With transition-state theory on r2SCAN+rVV10, we obtain for the reaction O-[C3H9Si]* + Hf(NMe2)4 → O-Hf(NMe2)3* + [C3H9Si]NMe2 (Hf(NMe2)4 = tetrakis(dimethylamido)hafnium) at a full inhibitor layer of (dimethylamino)trimethylsilane (bound by SiMe3(NMe2) + H* → SiC3H9* + C2H7N; 3.0 per nm²) on hydroxylated monoclinic ZrO2(-111), with 4.5 bridging OH per nm² (1.33 nm² cell, gas at 10 Pa) (remark: not checked against measurements; from a constrained structure, not a true saddle; with estimated vibrations) a lg(A/s⁻¹) for the forward reaction of the adsorbed reactant, T = 250 °C of 7.1 and a base-10 logarithm of the unimolecular rate constant from the adsorbed state in s⁻¹ at 250 °C of -33.0.
With optB86b-vdW, we obtain for a two-quintuple-layer α-In$_{2}$Se$_{3}$ slab with stacking sequence AcBbA-BcCaB and both tetrahedral sides adjoining the van der Waals gap (at 8 GPa vertical pressure, sites listed from the bottom up, capitals for anions) (remark: not checked against measurements; a layer's own planes slip at some shifts, so it may keep its form only by symmetry; the stacking is a saddle in r2SCAN+rVV10 once the layers' own planes may shear) a VB edge position relative to E$_{vac}$ on the upper side of -6.590 eV and an E$_{C}$ − E$_{vac}$,top of -6.026 eV.
With RPBE//rev-vdW-DF2, we obtain for the reaction RuCp2* + H* → Ru(Cp)* + CpH* on Ru(10-11) (remark: the path may rise further; a lower path, on which other bonds change too, may exist; only an estimate, as no saddle converged) a barrier height from the separately adsorbed reactants of 1.60 eV.
With DFT-HSE06, we obtain for H at an interstitial site in amorphous In-Ga-Zn oxide (In:Ga:Zn = 1:4:1 at. ratio) (N = 174 atoms, sample 8) (remark: a learned potential made the glass; the activation energy is too high, to judge by measurements) a long-range diffusion barrier relative to the most stable site, q = +1 of 1.62 eV.